At the DFT-r2SCAN level, In2AlAs2Sb (Imm2, no. 44) shows an orientationally averaged effective hole mass (harmonic average) of 0.090 m_0.
According to DFT-HSE06, W3Rh (Fm-3m, no. 225) has an incompressibility of 308 GPa.
At the DFT-r2SCAN level, GeSi3 (Cmcm, no. 63) ((001) biaxial strain, ε_∥ = -2.25%, ε_⊥ = 0) shows an average nearest-neighbour interatomic distance of 2.321 Å, a shortest bond length from Si to its first coordination sphere of 2.309 Å and a d_max from Si to its first coordination shell of 2.365 Å.
At the DFT-HSE06 level, IrNi2InC (P4/mmm, no. 123) shows a mean density of states in a window of roughly ±0.4 eV centred on E_F of 0.301 states/eV per atom and a maximum zone-centre phonon frequency ω_max of the modelled cell of 876.8 cm^-1.
At the DFT-r2SCAN level, YRu2Ga3 (P6/mmm, no. 191) shows a volume per atom of 17 Å3/atom.
At the DFT (LDA) level, Pb3SSe2 (C2/m, no. 12) shows a computed band-gap energy of 0.2 eV.
At the PET-MAD-S 1.6 (machine-learned potential) level, PbCdSn2Te3Se (Pmmm, no. 47) shows an incompressibility of 43 GPa.
At the SevenNet-0 (machine-learned potential) level, TiNbO4 (I-4m2, no. 119) (ε_[001] = -1%, uniaxial) shows a strain energy per atom of 0.337 meV atom⁻¹ and a uniaxial tensile stress (negative in compression) of -0.839 GPa.